crystal & symmetry & functional & calculated offset of the absorption onset above the band gap [eV] & direct-transition absorption onset at α = 10 × 10⁴ cm⁻¹ [eV] & direct optical absorption coefficient α at λ = 589 nm [per μm] & maximum theoretical PV efficiency for a 0.5-micrometer-thick absorber (direct absorption only) [%] \\
\hline
trigonal K3NaOs2O8 & P-3m1 & r2SCAN shifted to the HSE06 gap & 0.05 & 2.70 & 0.00 & 11.1 \\
rhombohedral Ti4V(PO4)6 & R-3 & r2SCAN+U shifted to the HSE06 gap & 0.12 & 2.48 & 0.00 & 11.1 \\
Ta3Ni5Sb5 & C2 & r2SCAN shifted to the HSE06 gap & 0.48 & 1.58 & 42 & 17.2 \\
KAcCuO3 & C2/m & r2SCAN shifted to the HSE06 gap & 0.14 & 3.30 & 0.00 & 2.1 \\
rhombohedral KReF6 & R-3m & r2SCAN shifted to the HSE06 gap & 0.17 & 6.23 & 3.5 & 7.1 \\
Cr2P3TeO12 & Cc & r2SCAN+U shifted to the HSE06 gap & 0.37 & 3.31 & 0.00 & 5.0 \\
triclinic C10H8ClN3O4 & P-1 & r2SCAN+rVV10 shifted to the HSE06 gap & 0.08 & 2.77 & 0.00 & 8.2 \\
hexagonal K2NaAs & P63/mmc & r2SCAN+rVV10 shifted to the HSE06 gap & 0.21 & 2.11 & 9.9 & 22.4 \\
rhombohedral Ba2NCl & R3m & r2SCAN+rVV10 shifted to the HSE06 gap & 0.12 & 3.05 & 0.00 & 13.7 \\
tetragonal Ba3In2O5Se & P4/mmm & r2SCAN shifted to the HSE06 gap & 0.87 & 4.11 & 0.37 & 14.9 \\
Rb2CdUSe4 & P2/m & r2SCAN+rVV10 shifted to the HSE06 gap & 0.52 & 3.23 & 0.00 & 5.1 \\
orthorhombic NaCuUSe3 & Cmcm & r2SCAN shifted to the HSE06 gap & 0.37 & 2.46 & 0.00 & 13.4 \\